SiO$_{2}$(101) (α-cristobalite, single SiOH: 4.9 nm⁻²), Ge atom (in C6H18Cl2GeSbSi2; bonded to 2 Cl and Sb, and to O of the surface) of the adsorbed product of the step O-GeCl3* + Sb(SiMe3)3 → O-GeCl2(Sb(SiMe3)2)* + SiMe3Cl (earlier: GeCl4 binds at O-H and loses Cl as HCl), at a coverage of 0.61/nm² by r²SCAN+rVV10 (remark: the product may have lower forms) -> shortest Ge–Cl bond 2.18 Å, d$_{max}$(Ge–Cl) 2.20 Å, d_Ge-Sb 2.59 Å, Ge–O(surf) bond length 1.78 Å, height along the surface normal, measured from the adsorbate-free slab's topmost heavy atom 1.3 Å